Simulation summary

ωB97M-V//ωB97X-D3(BJ) gives the gas-phase dissociative ionization e⁻ + Ir(acac)(cod) → Ir(cod)⁺ + acac + 2 e⁻ (acac: acetylacetonato, cod: 1,5-cyclooctadiene) (remark: not checked against measurements) a thermodynamic energy threshold E_thr at 0 K of 10.99 eV.

ωB97M-V//ωB97X-D3(BJ) gives the gas-phase dissociative ionization e⁻ + W(iPr)F5 → W(iPr)F4⁺ + F + 2 e⁻ (remark: not checked against measurements) a thermodynamic energy threshold E_thr at 0 K of 12.31 eV.

r2SCAN-D4//ωB97X-D3(BJ) predicts that the reaction Rh(CO)3(NO)(g) + e⁻ → Rh(CO)2(NO)⁻(g) + CO(g) (remark: not checked against measurements; the double hybrid and the other functionals disagree) has a thermodynamic energy threshold E_thr at 0 K of -0.89 eV.

ωB97M-V//ωB97X-D3(BJ) gives the dissociation of an isolated CH2FCl molecule into CH2F and Cl⁻ upon capture of a free electron (remark: not checked against measurements) a thermodynamic energy threshold E_thr at 0 K of 0.04 eV.

PBE0-D3(BJ)//ωB97X-D3(BJ) gives the gas-phase ion-pair formation e⁻ + Ga(NH2) → Ga⁺ + NH2⁻ + e⁻ (remark: not checked against measurements) a thermodynamic energy threshold E_thr at 0 K of 9.07 eV.

B2GP-PLYP-D3(BJ)//ωB97X-D3(BJ) predicts that the gas-phase dissociative electron attachment e⁻ + PO(OMe)2 → PO(OMe)⁻ + OCH3 (remark: not checked against measurements) has a thermodynamic energy threshold E_thr at 0 K of 1.64 eV.

B2GP-PLYP-D3(BJ)//ωB97X-D3(BJ) predicts that the gas-phase dissociative electron attachment e⁻ + Ti(OMe)2 → Ti(OMe) + OCH3⁻ (remark: not checked against measurements; a ground state's spin is unsure) has a thermodynamic energy threshold E_thr at 0 K of 3.63 eV.

ωB97M-V//ωB97X-D3(BJ) gives the dissociative (e,2e) ionization of gas-phase Ir(CO)4 to CO⁺ and neutral Ir(CO)3 (remark: not checked against measurements) a thermodynamic energy threshold E_thr at 0 K of 15.53 eV.

PBE0-D3(BJ)//ωB97X-D3(BJ) gives the gas-phase ion-pair formation e⁻ + TiCp2Cl2 → TiCpCl2⁺ + Cp⁻ + e⁻ (remark: not checked against measurements) a thermodynamic energy threshold E_thr at 0 K of 8.24 eV.

ωB97M-V//ωB97X-D3(BJ) gives dissociative electron attachment to gas-phase PdH2 yielding PdH⁻ + H (remark: not checked against measurements; a species has a lower, rearranged form) a thermodynamic energy threshold E_thr at 0 K of 0.08 eV.

ωB97M-V//ωB97X-D3(BJ) predicts that the gas-phase dissociative electron attachment e⁻ + AlMe(NH3) → Al(NH3) + CH3⁻ (remark: not checked against measurements; a structure keeps a stray imaginary mode) has a thermodynamic energy threshold E_thr at 0 K of 3.00 eV.

B2GP-PLYP-D3(BJ)//ωB97X-D3(BJ) predicts that the gas-phase dissociative ionization e⁻ + Te(SiMe3)F → Te(SiMe3)⁺ + F + 2 e⁻ (remark: not checked against measurements) has a thermodynamic energy threshold E_thr at 0 K of 11.24 eV.

B2GP-PLYP-D3(BJ)//ωB97X-D3(BJ) gives dissociative electron attachment to gas-phase PtF4 yielding PtF3⁻ + F (remark: not checked against measurements) a thermodynamic energy threshold E_thr at 0 K of -0.90 eV.

ωB97M-V//ωB97X-D3(BJ) predicts that the gas-phase ion-pair formation e⁻ + BH2(OiPr) → BH(OiPr)⁺ + H⁻ + e⁻ (remark: not checked against measurements) has a thermodynamic energy threshold E_thr at 0 K of 9.56 eV.

PBE0-D3(BJ)//ωB97X-D3(BJ) predicts that dissociative electron attachment to gas-phase NbCl3 yielding NbCl2⁻ + Cl (remark: not checked against measurements; a ground state's spin is unsure) has a thermodynamic energy threshold E_thr at 0 K of 3.21 eV.

B2GP-PLYP-D3(BJ)//ωB97X-D3(BJ) gives the gas-phase electron-impact dissociative ionization SnH2Br + e⁻ → Br⁺ + SnH2 + 2e⁻ (remark: not checked against measurements) a thermodynamic energy threshold E_thr at 0 K of 13.98 eV.

PBE0-D3(BJ)//ωB97X-D3(BJ) gives the dissociative (e,2e) ionization of gas-phase ReO3(NH2) to NH2⁺ and neutral ReO3 (remark: not checked against measurements) a thermodynamic energy threshold E_thr at 0 K of 15.11 eV.

ωB97M-V//ωB97X-D3(BJ) predicts that the gas-phase ion-pair formation e⁻ + SnH2(AsH3) → SnH(AsH3)⁺ + H⁻ + e⁻ (remark: not checked against measurements) has a thermodynamic energy threshold E_thr at 0 K of 8.33 eV.

PBE0-D3(BJ)//ωB97X-D3(BJ) gives the gas-phase dissociative electron attachment e⁻ + MeCpH → C6H7 (SMILES [CH2]C1=CC=CC1) + H⁻ (parent molecule: 1-methylcyclopentadiene) (remark: not checked against measurements) a thermodynamic energy threshold E_thr at 0 K of 2.70 eV.

r2SCAN-D4//ωB97X-D3(BJ) gives the gas-phase dissociative ionization e⁻ + Ti(SiH3)Cl3 → TiCl3 + SiH3⁺ + 2 e⁻ (remark: not checked against measurements) a thermodynamic energy threshold E_thr at 0 K of 10.06 eV.

ωB97M-V//ωB97X-D3(BJ) predicts that the gas-phase ion-pair formation e⁻ + Ge(OH)(acac) → Ge(acac)⁺ + OH⁻ + e⁻ (acac: acetylacetonato) (remark: not checked against measurements) has a thermodynamic energy threshold E_thr at 0 K of 8.12 eV.

r2SCAN-D4//ωB97X-D3(BJ) gives the gas-phase dissociative electron attachment e⁻ + SiCl4(PMe3) → SiCl3(PMe3)⁻ (as loosely held pieces) + Cl (remark: not checked against measurements) a thermodynamic energy threshold E_thr at 0 K of 1.77 eV.

ωB97M-V//ωB97X-D3(BJ) gives the gas-phase dissociative ionization e⁻ + SiCl → Si + Cl⁺ + 2 e⁻ (remark: not checked against measurements) a thermodynamic energy threshold E_thr at 0 K of 17.45 eV.

ωB97M-V//ωB97X-D3(BJ) gives dissociative electron attachment to gas-phase GeF(OH)2 yielding Ge(OH)2⁻ + F (remark: not checked against measurements) a thermodynamic energy threshold E_thr at 0 K of 3.00 eV.